Computed values

Crystal; Symmetry; System; Theory; Remark; Result
tetragonal SrSc2In3; P4/mmm, no. 123; -; HSE06 hybrid DFT; -; density of states within about 0.2 eV of the Fermi level 0.542 states/eV per atom
ruthenium diboride; -; (110)-cut slab, approx. thickness 7 Å, C instead of the outermost B; vdW-DF-C09; -; density of states within about 0.2 eV of the Fermi level 0.359 states/eV per atom
Pt5Ag; Cmmm; (100) surface, 7.9 Å film; vdW-DF-C09; -; density of states within about 0.2 eV of the Fermi level 1.373 states/eV per atom
monoclinic PtPd6Ag2; C2/m, no. 12; -; GGA-PBEsol; -; "density of states within about 0.2 eV of the Fermi level 1.451 states/eV per atom; shear modulus (Hill average) 57.04 GPa; Young's modulus (Hill average) 155.5 GPa; Poisson's ratio (Hill average) 0.363; longitudinal speed of sound in a polycrystal 4.531 km/s; transverse speed of sound in a polycrystal 2.102 km/s"
LaScSe2; R-3m; (11-20) surface, 7.9 Å film; r2SCAN+D3(BJ)+SOC; -; density of states within about 0.2 eV of the Fermi level 0.678 states/eV per atom
tetragonal Hf8Al; I4/mmm, no. 139; (001) surface plane, 8.5-Å-thick slab; optB88-vdW; -; density of states within about 0.2 eV of the Fermi level 1.261 states/eV per atom
orthorhombic Nb2CuSi2; Immm, no. 71; -; r2SCAN+SOC; -; density of states within about 0.2 eV of the Fermi level 0.427 states/eV per atom
monoclinic Zr2PtGe; P21/m, no. 11; -; GGA-PBEsol; -; "density of states within about 0.2 eV of the Fermi level 0.783 states/eV per atom; shear modulus (Hill average) 65.20 GPa; Young's modulus (Hill average) 171.3 GPa; Poisson's ratio (Hill average) 0.314; longitudinal speed of sound in a polycrystal 4.933 km/s; transverse speed of sound in a polycrystal 2.568 km/s"
TiW3; Fm-3m; (110) surface, 11.1 Å film; DFT-LDA; -; density of states within about 0.2 eV of the Fermi level 0.867 states/eV per atom
CaLa2Ir; -; (11-20)-cut slab, around 8 Å in thickness, indices relative to the ordered structure's axes, outermost Ca exchanged for Sr; HISS; -; density of states within about 0.2 eV of the Fermi level 0.924 states/eV per atom
orthorhombic Ag4Cu; Cmcm, no. 63; (100) surface plane, 7.9-Å-thick slab; GGA-PBEsol; doubtful; density of states within about 0.2 eV of the Fermi level 0.261 states/eV per atom
rhombohedral Pd3S2; R32, no. 155; (10-11) surface plane, 13.1-Å-thick slab; TM; -; density of states within about 0.2 eV of the Fermi level 0.431 states/eV per atom
cubic Fe3Ge; Fm-3m, no. 225; (110) surface plane, 8.0-Å-thick slab; GGA-PBEsol; -; "density of states within about 0.2 eV of the Fermi level 0.921 states/eV per atom; spin polarisation near the Fermi level -36.39 %; largest spin moment on one atom 2.634 μB"
monoclinic ZrSeTe; C2/m, no. 12; -; DFT-LDA; -; density of states within about 0.2 eV of the Fermi level 0.157 states/eV per atom
trigonal Pt3Bi4Te2; P31m, no. 157; (10-10) surface plane, 12.2-Å-thick slab; HISS; -; density of states within about 0.2 eV of the Fermi level 0.390 states/eV per atom
tetragonal CaRhAsF; P4/nmm, no. 129; (101) surface plane, 10.8-Å-thick slab; GGA-PBEsol; -; density of states within about 0.2 eV of the Fermi level 0.239 states/eV per atom
tetragonal BaPtIn3; P4/nmm, no. 129; (100) surface plane, 7.2-Å-thick slab; HSE06 hybrid DFT; -; density of states within about 0.2 eV of the Fermi level 0.549 states/eV per atom
monoclinic niobium(III) oxide; C2/c, no. 15; (110) surface plane, 8.8-Å-thick slab; r2SCAN meta-GGA; -; density of states within about 0.2 eV of the Fermi level 0.340 states/eV per atom
monoclinic YNb2O6; C2/m, no. 12; (010) surface plane, 5.7-Å-thick slab; r2SCAN+D3(BJ); -; density of states within about 0.2 eV of the Fermi level 0.264 states/eV per atom
Y2NiGe; -; (010) film, about 8 Å thick (on the ordered crystal's own axes), with Fe for the outermost Ni; r2SCAN meta-GGA; -; "density of states within about 0.2 eV of the Fermi level 0.540 states/eV per atom; spin polarisation near the Fermi level -68.00 %; largest spin moment on one atom 2.924 μB"
tetragonal TaRuCo2; I4/mmm, no. 139; -; GGA-PBEsol; -; "density of states within about 0.2 eV of the Fermi level 0.815 states/eV per atom; mean Fermi velocity 3.049 10⁵ m/s; shear modulus (Hill average) 145.1 GPa; Young's modulus (Hill average) 371.4 GPa; elastic constant C11 404.5 GPa; elastic constant C12 257.4 GPa"
Ti2CrRh; P4/mmm; (110) surface, 10.6 Å film; DFT-LDA; -; "density of states within about 0.2 eV of the Fermi level 1.115 states/eV per atom; spin polarisation near the Fermi level -4.59 %; largest spin moment on one atom 1.306 μB"
trigonal CoPt2Ni3; P3m1, no. 156; (11-20) surface plane, 3.9-Å-thick slab; GGA-PBEsol; -; "density of states within about 0.2 eV of the Fermi level 1.596 states/eV per atom; spin polarisation near the Fermi level -71.57 %; largest spin moment on one atom 2.031 μB"
LaRhNiAl2; P4/nmm; (100) surface, 8.5 Å film; BEEF-vdW; -; density of states within about 0.2 eV of the Fermi level 0.804 states/eV per atom